Computed values

With DFT-HSE06, we obtain for the (10-10) WPt5 surface [R32] (5.5 Å film) a work function of 5.1 eV.
With DFT-r2SCAN, we obtain for a (0001) film of RhPd (about 9 Å thick ({0001} on the underlying hexagonal axes), with Li for the outermost Pd) a work function of 3.5 eV.
With vdW-DF-cx, we obtain for a (101) film of Ag2Cu3 (about 8 Å thick, with Ti for the outermost Ag) a work function of 3.8 eV.
With DFT-HSE06, we obtain for the (110) RuPdGa2 surface [P4/mmm] (6.5 Å film) a work function of 4.7 eV.
Calculations on the (110) surface of Sr2MgZn [P4/mmm] (8.2 Å film) with rev-vdW-DF2 yield a work function of 2.7 eV.
Calculations on the (110) Pd4Cu5 surface [I4/mmm] (22.6 Å film) with BEEF-vdW yield a work function of 5.0 eV.
Calculations on the (110) W5Mo surface [P4/mmm] (8.9 Å film) with DFT-HSE06 yield a work function of 5.0 eV.
Calculations on the (010) Au3In2Bi surface [Cmcm] (3.8 Å film) with DFT-HSE06 yield a work function of 4.0 eV.